First-principles data

RbCo$_2$F$_6$ (space group F-43m) by r2SCAN+U -> calculated E$_g$ 1.2 eV